Calculated properties

Q: What does r2SCAN give for the (010) surface of CaSmAlTiO6 (Pc)?
A: The surface energy per unit area is 1.4 J m⁻².

Q: What does r2SCAN give for a (001)-oriented surface of orthorhombic Sc3RuC4 (Immm)?
A: The surface energy per unit area is 1.9 J m⁻².

Q: What does r2SCAN give for a (010)-oriented surface of orthorhombic Ca2Ni2O5 (Pbam)?
A: The surface energy per unit area is 0.9 J m⁻².

Q: What does r2SCAN give for the (11-1) surface of Mg2Si5N8 (Cc) (remark: may be polar)?
A: The surface energy per unit area is 2.4 J m⁻².

Q: What does r2SCAN give for a (10-11)-oriented surface of hexagonal ZrN (P63/mmc)?
A: The surface energy per unit area is 2.2 J m⁻².

Q: What does r2SCAN give for the (01-13) surface of ScWRe2C3 (P3m1)?
A: The surface energy per unit area is 2.6 J m⁻².

Task: estimate the r2SCAN result for a (001)-oriented surface of orthorhombic YMnScS4 (Imma).
Answer: surface energy per unit area 0.6 J m⁻²

Q: What does r2SCAN+rVV10 give for a (0001)-oriented surface of rhombohedral BiGeTe3 (R-3)?
A: The surface energy per unit area is 0.1 J m⁻².

Q: What does r2SCAN give for a (001)-oriented surface of tetragonal Mn4Pt2Cu2N (P4/mmm)?
A: The surface energy per unit area is 1.6 J m⁻².

Q: What does r2SCAN give for the (111) surface of MgVSiO4 (P4122)?
A: The surface energy per unit area is 1.9 J m⁻².

Task: estimate the r2SCAN result for a (112)-oriented surface of orthorhombic HfCuSi (Pnma).
Answer: surface energy per unit area 2.0 J m⁻²

Task: estimate the r2SCAN+rVV10 result for the (0001) surface of InZr3F13 (P-3m1).
Answer: surface energy per unit area 0.1 J m⁻²